First-principles data

* L10 FePd (space group P4/mmm): the RPA on formation and cohesion (on r2SCAN's orbitals) cohesive energy in the random-phase approximation 4.07 eV atom⁻¹, RPA energy of formation ΔE_f -0.179 eV atom⁻¹
* Zr2Ti3Ge4 (space group P21/c): DFT-r2SCAN elastic shear modulus 93.1 GPa, Young's modulus 229 GPa
* tetragonal Zn5TeS4 (space group I-4m2): the RPA on formation and cohesion (on r2SCAN's orbitals) cohesive energy in the random-phase approximation 2.78 eV atom⁻¹, RPA energy of formation ΔE_f -0.91 eV atom⁻¹
* Ti3V2Si3 (space group P63/mcm): DFT-r2SCAN largest atom-resolved magnetic moment 0.73 Bohr magnetons, magnetization 0.00 T, Fermi-level spin polarization magnitude 0.00 %, magnetic energy difference ΔE = E_other − E_FM (lowest-energy other order) -16 meV per magnetic atom